compound; system; method; remark; result
bare α-quartz SiO2(0001), closed by siloxane bridges; "etch step (*O)2SiF2 + H2O(g) → (*O)SiF2(OH) + *OH (H2O breaking the Si-O back bond; once the site has reacted with 2 HF), surface area of 1.44 nm² per cell"; transition-state theory on r2SCAN+rVV10; this method missed its lab check on barriers; "lg(r/s⁻¹) per free surface site at 25 °C, starting from the gas at a pressure of 1 Torr -8.9; lg(r/s⁻¹) per free surface site at 250 °C, starting from the gas at a pressure of 1 Torr -4.6; lg(r/s⁻¹) per free surface site at 600 °C, starting from the gas at a pressure of 1 Torr -2.1; log10 k (k in s⁻¹) at 25 °C, starting from the adsorbed state -4.7; log10 k (k in s⁻¹) at 250 °C, starting from the adsorbed state 1.7; log10 k (k in s⁻¹) at 600 °C, starting from the adsorbed state 5.0"
β-Si3N4(0001) with 6.0 NH2 and 6.0 NH per nm²; reaction N-H* + AlMe2Cl → N-AlMe2* + HCl (first ligand exchange), 1.50 nm² cell; transition-state theory on rev-vdW-DF2//r2SCAN+rVV10; "r2SCAN+rVV10 missed its lab check on barriers; the products lie above the transition state; the saddle may be that of another motion"; "lg(r/s⁻¹) per vacant site for reaction from the gas phase at 400 °C and 1 Torr -0.3; log10 k for the surface reaction of the adsorbed reactant (k in s⁻¹, 100 °C) -8.4; log10 k for the surface reaction of the adsorbed reactant (k in s⁻¹, 200 °C) -3.8; log10 k for the surface reaction of the adsorbed reactant (k in s⁻¹, 300 °C) -0.7; log10 k for the surface reaction of the adsorbed reactant (k in s⁻¹, 400 °C) 1.4"
H-covered Ge(001)-2×1; "reaction GeH4(g) + H* → GeH3* + H2(g) (exchange with a surface group; the molecule's Ge atom gives one of its own H atoms to the leaving group, and takes the surface's) at a surface Sn atom next to Ge, 2.56 nm² cell"; transition-state theory on r2SCAN+rVV10; not checked against measurements; "log rate (base 10, s⁻¹ per free site) with the gas at 1 Torr as the initial state, at 300 °C -11.7; log rate (base 10, s⁻¹ per free site) with the gas at 1 Torr as the initial state, at 400 °C -9.2; log rate (base 10, s⁻¹ per free site) with the gas at 1 Torr as the initial state, at 500 °C -7.3; log10 k (s⁻¹) for barrier crossing from the adsorbed state, 300 °C -4.0; log10 k (s⁻¹) for barrier crossing from the adsorbed state, 400 °C -1.4"
H/Si(001)-(2×1) with rebonded SB-type steps; "reaction Ge2H6(g) + H* → GeH3* + GeH4(g) (exchange with a surface group; the molecule's Ge atom gives one of its own H atoms to the leaving group, and takes the surface's) at a surface Si atom that is rebonded to a step, A = 4.73 nm² per surface cell"; transition-state theory on HSE06-D3(BJ)//r2SCAN+rVV10; not checked against measurements; "log rate (base 10, s⁻¹ per free site) with the gas at 1 Torr as the initial state, at 400 °C -4.9; log rate (base 10, s⁻¹ per free site) with the gas at 1 Torr as the initial state, at 600 °C -3.0; log rate (base 10, s⁻¹ per free site) with the gas at 1 Torr as the initial state, at 800 °C -1.7; log rate (base 10, s⁻¹ per free site) with the gas at 1 Torr as the initial state, at 1000 °C -0.7; log10 k (s⁻¹) for barrier crossing from the adsorbed state, 400 °C 1.9; log10 k (s⁻¹) for barrier crossing from the adsorbed state, 600 °C 4.5"
unpassivated clean InN(11-20) surface; "reaction NH3(g) → NH2* + H* (dissociative adsorption; NH2 goes to the In atom and H to the N atom) at two bonded surface atoms (bare In and bare N), A = 1.40 nm² per surface cell"; transition-state theory on RPBE//r2SCAN+rVV10; r2SCAN+rVV10 missed its lab check on barriers; "log rate (base 10, s⁻¹ per free site) with the gas at 1 Torr as the initial state, at 400 °C 0.9; log rate (base 10, s⁻¹ per free site) with the gas at 1 Torr as the initial state, at 550 °C 1.3; log rate (base 10, s⁻¹ per free site) with the gas at 1 Torr as the initial state, at 700 °C 1.5; log10 k (s⁻¹) for barrier crossing from the adsorbed state, 400 °C 5.7; log10 k (s⁻¹) for barrier crossing from the adsorbed state, 550 °C 7.2; log10 k (s⁻¹) for barrier crossing from the adsorbed state, 700 °C 8.1"
unpassivated clean GaAs(110) surface; "reaction H2O(g) → OH* + H* (dissociative adsorption; OH goes to the Ga atom and H to the As atom) at two top atoms that face each other across a trough (bare Ga and bare As), A = 1.35 nm² per surface cell"; transition-state theory on ωB97M-V//r2SCAN+rVV10; r2SCAN+rVV10 missed its lab check on barriers; "log rate (base 10, s⁻¹ per free site) with the gas at 1 Torr as the initial state, at 400 °C 1.4; log rate (base 10, s⁻¹ per free site) with the gas at 1 Torr as the initial state, at 550 °C 1.6; log rate (base 10, s⁻¹ per free site) with the gas at 1 Torr as the initial state, at 700 °C 1.8; log10 k (s⁻¹) for barrier crossing from the adsorbed state, 400 °C 5.5; log10 k (s⁻¹) for barrier crossing from the adsorbed state, 550 °C 6.9; log10 k (s⁻¹) for barrier crossing from the adsorbed state, 700 °C 7.8"
α-AlF3(01-12) with a single AlF3 ad-unit; ligand transfer F* + Zn(CH3)2 → CH3* + ZnF(CH3), which hands CH3 to the added Al atom (originally bonded to 5 F), surface area of 1.92 nm² per cell; transition-state theory on rev-vdW-DF2//r2SCAN+rVV10; "r2SCAN+rVV10 missed its lab check on barriers; the products lie above the transition state"; "lg(r/s⁻¹) per free surface site at 150 °C, starting from the gas at a pressure of 1 Torr -5.4; lg(r/s⁻¹) per free surface site at 250 °C, starting from the gas at a pressure of 1 Torr -4.0; lg(r/s⁻¹) per free surface site at 350 °C, starting from the gas at a pressure of 1 Torr -3.1; log10 k (k in s⁻¹) at 150 °C, starting from the adsorbed state -0.2; log10 k (k in s⁻¹) at 250 °C, starting from the adsorbed state 2.5; log10 k (k in s⁻¹) at 350 °C, starting from the adsorbed state 4.3"
bixbyite-structure In2O3(111) surface hydroxylated with 3.4 bridge-bonded OH per nm²; "reaction O-Ga(NMe2)2* + H2O → O-Ga(NMe2)(OH)* + HNMe2 (co-reactant's ligand exchange; following O-H* + Ga(NMe2)3 → O-Ga(NMe2)2* + HNMe2; the grafted Ga is bonded to two O of the surface), A = 1.78 nm² per surface cell"; transition-state theory on HSE06-D3(BJ)//r2SCAN+rVV10; "r2SCAN+rVV10 missed its lab check on barriers; a higher saddle may lie on the way; the barrier may be largely the molecule's release from another site"; "log rate (base 10, s⁻¹ per free site) with the gas at 1 Torr as the initial state, at 300 °C -1.0; log rate (base 10, s⁻¹ per free site) with the gas at 1 Torr as the initial state, at 400 °C -0.5; log10 k (s⁻¹) for barrier crossing from the adsorbed state, 100 °C -7.0; log10 k (s⁻¹) for barrier crossing from the adsorbed state, 200 °C -2.7; log10 k (s⁻¹) for barrier crossing from the adsorbed state, 300 °C 0.1; log10 k (s⁻¹) for barrier crossing from the adsorbed state, 400 °C 2.1"
otherwise H-covered diamond(001)-2×1; reaction H(g) + SiH2Cl* → SiH2* + HCl(g) (abstraction by a radical) at a surface C atom, a neighbouring C bears H, 1.01 nm² cell; transition-state theory on rev-vdW-DF2//r2SCAN+rVV10; r2SCAN+rVV10 missed its lab check on barriers; "log rate (base 10, s⁻¹ per free site) with the gas at 1 Torr as the initial state, at 700 °C 3.8; log rate (base 10, s⁻¹ per free site) with the gas at 1 Torr as the initial state, at 900 °C 4.1; log rate (base 10, s⁻¹ per free site) with the gas at 1 Torr as the initial state, at 1100 °C 4.3"